With DFT (PBE), we obtain for In3Cu5O4 (Cm) (at 7.5 GPa) (remark: doubtful) a N(E) within ~0.4 eV of EF of 0.185 states/eV per atom. With SevenNet-l3i5 (machine-learned potential), we obtain for monoclinic Ba2 Co1 H6 O6 (P21/c, No. 14) ((010) in-plane biaxial strain of +1.2%) a strain energy of 0.562 meV/atom and an average in-plane stress (σxx + σyy)/2 (tensile > 0) of 0.665 GPa. With DFT (PBE), we obtain for orthorhombic In6 La1 Mn2 Ni1 (Pmmn, No. 59) a ΔHf of -0.14 eV/atom. Calculations on trigonal Al1 Ga3 N3 P1 (P3m1, No. 156) (shear strain of +4.5% between the [0001] and [1-100] directions) with DFT (PBEsol) yield a N(E) within ~0.2 eV of EF of 0.060 states/eV per atom, a strain energy of 4.980 meV/atom and a τ of 2.659 GPa.